Computed values

Calculations on YRbP₂O₇ [P2₁/c, no. 14] with r²SCAN shifted to the HSE06 gap yield a direct-transition absorption onset at α = 1 × 10⁴ cm⁻¹ of 7.98 eV, a computed E_onset − Eg of 1.11 eV, a direct-transition absorption onset at α = 10 × 10⁴ cm⁻¹ of 8.27 eV, an absorption coefficient at 589 nm from direct transitions of 0.00 per μm and a theoretical maximum power conversion efficiency of a 0.5 μm thick solar cell from direct absorption of 0.0 %.
With r²SCAN, we obtain for Bi₃O₄Cl [C2/c, no. 15] a b-axis hole mass mh,b of 3.0 m0, a hole mass parallel to the c-axis of 3.6 m0 and an effective hole mass mh along the reciprocal axis a* of 45 m0.